* MnPdPtNi (Pmmm): PET-OMat-S (machine-learned potential) lowest optical phonon at the zone centre (negative if imaginary) 119.8 cm⁻¹
* TaNa3O8 (I-42m): MACE-MPA-0 (machine-learned potential) (remark: doubtful: it relaxed to a cell whose proportions differ from the given one's by over 8%) lowest optical phonon at the zone centre (negative if imaginary) 30.16 cm⁻¹
* B2 AlRu, under uniaxial strain of +2.4% in the [110] direction, other dimensions fixed: DFT-PBE lowest optical phonon at the zone centre (negative if imaginary) 277.8 cm⁻¹
* Sn2Ag (Fm-3m): DFT-PBEsol lowest optical phonon at the zone centre (negative if imaginary) 95.10 cm⁻¹
* EuSiN2 (P3m1): SevenNet-l3i5 (machine-learned potential) lowest optical phonon at the zone centre (negative if imaginary) 109.4 cm⁻¹
* ZnHgSeTe (P3m1), ε_biax = +3% in the (11-20) plane: DFT-r2SCAN lowest optical phonon at the zone centre (negative if imaginary) 30.36 cm⁻¹
* HfBaN2 (R3m): MACE-MPA-0 (machine-learned potential) lowest optical phonon at the zone centre (negative if imaginary) 61.48 cm⁻¹
* SnSi3 (P-4m2): DFT-PBEsol lowest optical phonon at the zone centre (negative if imaginary) 90.99 cm⁻¹
* Hg4Ni (Im-3m), at 1.5 GPa: DFT-PBEsol lowest optical phonon at the zone centre (negative if imaginary) 34.35 cm⁻¹
* InSi2N (P63/mmc): MACE-MPA-0 (machine-learned potential) (remark: doubtful: it relaxed to a cell whose proportions differ from the given one's by over 8%) lowest optical phonon at the zone centre (negative if imaginary) -411.2 cm⁻¹
* ZnCdSeTe (Pmm2): PBE+D3(BJ) lowest optical phonon at the zone centre (negative if imaginary) 29.59 cm⁻¹
* NiO (P42/mmc), +2% uniaxial strain along [100]: rigid-ion Morse (force field) lowest optical phonon at the zone centre (negative if imaginary) 105.8 cm⁻¹
* TiMgGeO5 (Amm2): SevenNet-l3i5 (machine-learned potential) lowest optical phonon at the zone centre (negative if imaginary) 109.1 cm⁻¹
* Al3ScN4 (P3m1): DFT-PBEsol lowest optical phonon at the zone centre (negative if imaginary) 119.6 cm⁻¹, mean electronic relative permittivity 5.326, long-wavelength refractive index (mean over directions) 2.308, birefringence (extraordinary less ordinary index) -0.004
* Ba3ZrSn2O9 (P4/mmm): MACE-MPA-0 (machine-learned potential) lowest optical phonon at the zone centre (negative if imaginary) 69.01 cm⁻¹
* P, sheet, uniaxially strained by +1.6% along a shortest lattice vector, transverse dimensions unchanged: DFT-PBEsol lowest optical phonon at the zone centre (negative if imaginary) 117.1 cm⁻¹